DFT results

orthorhombic Ta$_{3}$Ir$_{2}$PdGaAl$_{2}$ (#38) was studied in PBEsol, where its ΔE$_{f}$ equals -0.6 eV per atom.
Si$_{Sn}$ in chalcopyrite ZnSnAs$_{2}$ (#122) (1 in 8) was studied in HSE06, where its lattice parameter along the a axis equals 5.858 Å, its c lattice constant equals 11.66 Å, its ⟨d⟩ from the doped site to its 4 NNs equals 2.399 Å and its atomic volume change ΔΩ/Ω$_{0}$ equals -1.975 %.
Within PBEsol, In$_{Bi}$ in trigonal Sr$_{3}$Pd$_{4}$Bi$_{2}$Sb$_{2}$ (#164) (1 in 8) is found to have a substitutional energy of -0.2 eV.
Within LDA, the (100) surface of Cs2MoOBr5 (I4mm) (15.0 Å film) is found to have a net magnetization of 0.1 μ_B/atom.